- cubic Ca3Sc2Ti3O12 (Ia-3d): r2SCAN meta-GGA calculated least direct gap 4.59 eV
- monoclinic ZrICl (P21/m): HSE06+D3 calculated least direct gap 0.83 eV, density 5.53 g/cm³, energy above competing phases 84 meV/atom
- cristobalite-type BPO4: HSE06 hybrid DFT calculated least direct gap 9.76 eV
- rhombohedral Zn2Ti3O8 (R-3m): HSE06 hybrid DFT calculated least direct gap 3.80 eV